Calculated properties

CaTi2O4 (Cmcm) by r2SCAN+D3(BJ)-ATM → density of states within about 0.4 eV of the Fermi level 0.410 states/eV per atom